DFT results

Ba2AlGeP (space group P21/m) by r²SCAN+rVV10 => electric field gradient Vzz at Al 4.42 ×10²¹ V/m², EFG asymmetry parameter η at the Al site 0.37, Al NQCC (absolute value) 15.7 MHz, max. NQR freq. (Al) 4.58 MHz, electric field gradient Vzz at Ge 2.12 ×10²¹ V/m², EFG asymmetry parameter η at the Ge site 0.84
BaBrCuO2 (space group #63) by r²SCAN => B/G 2.28, compressional wave velocity 3.91 km s⁻¹, shear wave velocity 2.06 km s⁻¹, average sound speed v_avg 2.30 km s⁻¹, TD 245 K, minimum lattice thermal conductivity 0.57 W m⁻¹ K⁻¹